When a (100)-oriented surface of orthorhombic Cd2 O1 Se1 in Pnma, no. 62 (t_film = 15.0 Å) is calculated with PBEsol+D3, the electron affinity χ is 5.00 eV.
When a sheet of Bi5SbS3Te6 is calculated with WC (remark: doubtful), the electron affinity χ is 4.51 eV.
When a (010)-oriented surface of R-Nb2O5 in C2/m, no. 12 (t_film = 9.6 Å) is calculated with HSE03, the electron affinity χ is 3.77 eV. In the lab, Nb2O5 (phase not stated) shows an electron affinity of 4.25 eV (from conduction band minimum versus vacuum).
When a (10-10)-oriented surface of trigonal Cd1 Ga2 Hf1 O6 in P-3m1, no. 164 (t_film = 11.9 Å) is calculated with HSEsol, the electron affinity χ is 3.86 eV.
We ran hybrid DFT (HSE06) on a (100)-oriented surface of orthorhombic Mg2 S1 Se2 Zn1 in Cmc21, no. 36 (t_film = 12.3 Å) and found that its electron affinity χ is 3.09 eV.
When a 2D form of monoclinic ordered GaSe0.25S0.75 in C2/m, no. 12 (2L) is calculated with HSE06+D3, the electron affinity χ is 3.44 eV.
We ran HSEsol on a (001)-oriented surface of monoclinic Cu2 S1 Se1 Te1 Zr1 in C2/m, no. 12 (t_film = 14.0 Å) and found that its electron affinity χ is 3.70 eV.
When a (110)-oriented surface of triclinic Ag2 F8 Pd1 Sn1 in P-1, no. 2 (t_film = 7.5 Å) is calculated with DFT-PBEsol, the electron affinity χ is 5.68 eV.